| Compound | Symmetry | Case | Functional | Remark | Result |
|---|---|---|---|---|---|
| gas-phase dissociation SnCl2(NMe3) → SnCl2 + NMe3 | - | - | PBE0-D3(BJ)//ωB97X-D3(BJ) | not checked against measurements | bond dissociation energy at 0 K 1.14 eV |
| gas-phase reaction [Mg(OtBu)2]2 → 2 Mg(OtBu)2 | - | - | a collision-limit estimate on ωB97M-V//PBE0-D3(BJ) | not checked against measurements | log10 of an upper bound on the high-pressure rate constant in s⁻¹ (200 °C) -13.3; log10 of an upper bound on the high-pressure rate constant in s⁻¹ (300 °C) -7.5; log10 of an upper bound on the high-pressure rate constant in s⁻¹ (400 °C) -3.4 |
| bilayer PtS2 with parallel AbC AbC stacking | - | sites lettered from the bottom, anions in capitals | optB86b-vdW | not checked against measurements | interlayer shear mode of rigid layers 29.4 cm-1; interlayer breathing mode of rigid layers 26.7 cm-1 |
| β-Si3N4 | P63/m | interstitial Pt, net spin 1 μB at charge +1 and 0 μB at charge 0 | HISS | - | mass-weighted displacement ΔQ between the charge states (+1/0) 10.04 amu^½ Å; largest displacement of an atom between the charge states (+1/0) 0.69 Å |
| Hf2In5 | P4/mbm | r2SCAN structure | r2SCAN + Boltzmann transport with a constant mean free path | this method missed its lab check; so anisotropic that a polycrystal's value can lie far from the mean | ordinary weak-field Hall coefficient at 295 K (negative if electron-like) (field along a) 9.51 ×10⁻¹⁰ m³/C; ordinary weak-field Hall coefficient at 295 K (negative if electron-like) (field along c) 1.12 ×10⁻¹⁰ m³/C; ordinary weak-field Hall coefficient at 295 K (negative if electron-like) (averaged over directions) 6.71 ×10⁻¹⁰ m³/C |
| Ti(N(CH3)2)4 adsorbed on Si-terminated C49-TiSi2(021) (axes a < c < b) | - | - | rev-vdW-DF2 | - | shortest bond from adsorbate Ti to surface Si 3.14 Å; shortest bond from adsorbate N to surface Si 1.86 Å; longest Ti-N bond length within the adsorbate 2.31 Å; longest C-N bond length within the adsorbate 1.49 Å |
| OH-terminated α-cristobalite SiO2(101) with 4.9 single Si-OH groups per nm² | - | band of the O-Si stretch of SiH3 bonded to O (mixed with the Si-O stretch of O bonded to Hf and Si; symmetric Hf-O stretch of O bonded to Hf and Si; one mode per cell) at the reacting site after the step Hf-O-H* + SiH3(NiPr2) → Hf-O-SiH3* + HNiPr2 (earlier: HfCl4 binds at O-H and loses Cl as HCl, then H2O replaces the grafted group's Cl with OH, releasing HCl (three times)), 1.6 nm² cell | r2SCAN+rVV10 | such values missed their lab check in r2SCAN+rVV10; the product may have lower forms | harmonic wavenumber 1075 cm-1; harmonic wavenumber with D in place of H 1071 cm-1 |
| scission of chemisorbed SiH2F2 into adsorbed SiHF2 and adsorbed H on CsCl-type RuSi(110) with Ru/Si termination | - | - | optB88-vdW//rev-vdW-DF2 | the same calculation in rev-vdW-DF2 missed its lab check; it probably has a faster way to split | activation barrier from the adsorbed reactant 0.36 eV; energy of the transition state relative to the gas-phase reactant -1.06 eV |